Calculated properties

Q: What does MACE-MPA-0 (machine-learned potential) give for HfNb2IrO8 (Cmmm) (remark: without LO-TO splitting)?
A: The highest phonon wavenumber at q = 0 (without LO–TO splitting) is 666 cm-1.

Task: estimate the PET-MAD-S 1.6 (machine-learned potential) result for CsPtF<sub>6</sub> (R-3m).
Answer: formation enthalpy -1.95 eV per atom

Q: What does DFT (LDA) give for a neutral oxygen vacancy (V<sub>O</sub>) (next to 3 Al and 1 Zn) in Zn<sub>2</sub>InAl<sub>3</sub>O<sub>8</sub> (R-3m) (28-atom cell, from the pure elements) (remark: doubtful: it includes the strain energy of another functional's geometry)?
A: The defect formation energy is 7.03 eV.

Q: What does SevenNet-0 (machine-learned potential) give for a neutral Au interstitial in AuSe6Br2 (P-1) (27-atom cell, from the pure elements) (remark: doubtful: it includes the strain energy of another functional's geometry)?
A: The defect formation energy is 0.65 eV.

Task: estimate the DFT (LDA) result for SrPdIn<sub>2</sub>Ga<sub>2</sub> (Cmc2<sub>1</sub>).
Answer: volume per atom 21.1 Å³ per atom

Task: estimate the PET-OMat-S (machine-learned potential) result for the (100) surface plane of Sc<sub>5</sub>Al<sub>3</sub> (I4/mmm) (6.5 Å film).
Answer: γ<sub>surf</sub> 1.13 J/m^2

Task: estimate the WC result for MgZnSiO<sub>4</sub> (C2/m).
Answer: theoretical maximum gap around the Fermi energy 3.351 eV and theoretical energy gap between occupied and unoccupied states 3.351 eV

Q: What does HSE12 give for the (101) surface plane of Pt<sub>2</sub>Ag<sub>3</sub> (I4/mmm) (11.0 Å film)?
A: The theoretical band gap is 0.00 eV.

Q: What does PET-MAD-S 1.6 (machine-learned potential) give for Ta10Ge7 (P-31m)?
A: The bulk modulus B is 167 GPa.

Task: estimate the DFT-HSE06 result for the (100) surface plane of Cd<sub>3</sub>SnSe<sub>4</sub> (I-42m) (6.2 Å film).
Answer: conduction band minimum below the vacuum level 4.61 eV

Q: What does vdW-DF give for the (11-20) surface plane of Ti<sub>4</sub>Ru (R-3m) (8.8 Å film) (remark: doubtful: it includes the strain energy of another functional's geometry)?
A: The γ<sub>surf</sub> is 2.01 J/m^2.

Task: estimate the DFT-HSE06 result for NiCu<sub>4</sub>Al<sub>5</sub> (P4/mmm).
Answer: theoretical band gap 0.00 eV

Q: What does DFT-PBEsol give for a neutral lanthanum vacancy (V<sub>La</sub>) in LaRh<sub>2</sub>NiGa<sub>4</sub> (R-3m) (32-atom cell, from the pure elements) (remark: doubtful)?
A: The defect formation energy is 3.56 eV.

Q: What does vdW-DF2 give for neutral antisite nitrogen on the carbon sublattice (N<sub>C</sub>) in KNiAu<sub>3</sub>C<sub>6</sub>N<sub>6</sub> (P312) (34-atom cell)?
A: The theoretical maximum gap around the Fermi energy is 0.633 eV and the theoretical energy gap between occupied and unoccupied states is 0.540 eV.

Task: estimate the PET-OMAD-S (machine-learned potential) result for the (100) surface plane of Cs<sub>2</sub>PdS<sub>2</sub> (Cmc2<sub>1</sub>) (5.5 Å film).
Answer: γ<sub>surf</sub> 0.57 J/m^2

Q: What does DFT-r2SCAN give for ScFe8Al3 (P3m1)?
A: The a-axis length is 4.861 Å and the length of lattice vector c is 7.846 Å.